Calculated properties

Within hybrid DFT (HSE06), an In atom (bonded to 3 O at 2.00 to 2.27 Å and 1 N at 2.09 Å; bonded to the added N; 0.1 Å into the amorphous SiO2 from the interface) at an O vacancy with added N (charge -1; 1.3 Å into the amorphous InGaZnO4 from the interface) in a stack of non-crystalline SiO2 layer over a non-crystalline InGaZnO4 underlayer (remark: one small model of the interface) is found to have an IAO partial charge on In in the ground state of 1.20 e. An In atom (bonded to 5 O at 2.00 to 2.23 Å; 2.8 Å from the defect's centre; 1.6 Å into the amorphous InGa3Zn2O8 from the interface) at an O vacancy with added 2 H (charge +4; 0.4 Å into the amorphous Al2O3 from the interface) in a stack of non-crystalline Al2O3 layer over a non-crystalline InGa3Zn2O8 underlayer was studied in hybrid DFT (HSE06) (remark: one small model of the interface; includes a wider rearrangement of the stack; an unsure alignment; the passivant doesn't stay bonded at the defect), where its IAO partial charge on In in the ground state equals 1.26 e.